First-principles data

SnSiGe₂ (space group P1), neutral Sn antisite on the Si site (Sn_Si) (site 4 of 4), 32-atom cell, from the pure elements / DFT-PBEsol / formation energy 0.10 eV
Ba2Pd6SiP (space group R-3m), neutral P interstitial, 30-atom cell, from the pure elements / DFT (LDA) (remark: doubtful: it includes the strain energy of another functional's geometry) / formation energy -0.08 eV
Ga₇P₃AsSb₃ (space group P1), neutral Ga vacancy defect (Vac_Ga) (site 2 of 7), 42-atom cell, from the pure elements / DFT-PBEsol (remark: doubtful: it relaxed to a cell whose proportions differ from the given one's by over 8%) / formation energy 2.31 eV
In₃GaAl₄N₈ (space group P3m1), neutral Al vacancy defect (Vac_Al) (site 2 of 4), 48-atom cell, from the pure elements / r2SCAN+D4 / formation energy 8.81 eV
Pb₂CdS₃ (space group P3̄m1), neutral Cd vacancy defect (Vac_Cd), 24-atom cell, from the pure elements / SCAN (remark: doubtful: it includes the strain energy of another functional's geometry) / formation energy 2.59 eV
Cs₂GeSe₄ (space group P1̄), neutral Cs vacancy defect (Vac_Cs) (site 2 of 2), 28-atom cell, from the pure elements / WC (remark: doubtful: it includes the strain energy of another functional's geometry) / formation energy 3.91 eV
AgGa3Al (space group P63mc), neutral Ag vacancy, 40-atom cell, from the pure elements / PET-MAD-S 1.6 (machine-learned potential) / formation energy 0.38 eV
Mn₂Al₃Si₂ (space group Cm), neutral native Al interstitial (Alᵢ), 35-atom cell, from the pure elements / DFT-PBEsol / formation energy 0.45 eV
In₄Al₂P₅Sb (space group P1), neutral native Sb interstitial (Sbᵢ), 48-atom cell, from the pure elements / DFT (r2SCAN) (remark: doubtful) / formation energy 4.23 eV
Sc₃SnO (space group Pm3̄m), neutral O vacancy defect (Vac_O), 35-atom cell, from the pure elements / hybrid DFT (HSE06) (remark: doubtful: it includes the strain energy of another functional's geometry) / formation energy 5.17 eV
Au6Cu3Ga2 (space group P-1), neutral Au vacancy (next to 6 Au, 4 Cu and 2 Ga), 33-atom cell, from the pure elements / hybrid DFT (HSE06) (remark: doubtful: it includes the strain energy of another functional's geometry) / formation energy 0.47 eV
Mg10LaPd2 (space group P-1), neutral H interstitial, 26-atom cell, from the pure elements / GAM (remark: doubtful: it includes the strain energy of another functional's geometry) / formation energy 0.19 eV
Pt₅SnP (space group P4/mmm), neutral Sn vacancy defect (Vac_Sn), 28-atom cell, from the pure elements / hybrid DFT (HSE06) (remark: doubtful: it includes the strain energy of another functional's geometry) / formation energy 1.62 eV
Y₂CoNiB₂N₂ (space group P4̄m2), neutral Co antisite on the Ni site (Co_Ni), 32-atom cell, from the pure elements / DFT (LDA) (remark: doubtful: it includes the strain energy of another functional's geometry) / formation energy -0.04 eV
Pb7S5SeTe (space group Imm2), neutral Pb vacancy (site 2 of 7), 28-atom cell, from the pure elements / DFT (r2SCAN) / formation energy 2.34 eV
RhPd₄Cu₅ (space group P4/mmm), neutral Cu antisite on the Pd site (Cu_Pd) (site 1 of 2), 40-atom cell, from the pure elements / vdW-DF2 (remark: doubtful: it includes the strain energy of another functional's geometry) / formation energy -0.39 eV